DFT results

hydrogen-passivated silicon (110) surface outside the reaction site, reaction SiHCl3(g) → SiHCl2* + Cl* (dissociative adsorption) at two bonded surface atoms (bare Ge and bare Ge), 1.25 nm² simulation cell by r²SCAN+rVV10 => formed Si-Ge bond length in the final state (FS) 2.40 angstrom, formed Cl-Ge bond length in the final state (FS) 2.20 angstrom